DFT results

barium rhodium phosphide (BaRh2P2) (space group I4/mmm)
functional: DFT (r2SCAN)
electronic part of the specific heat: 2.0 J/(mol K)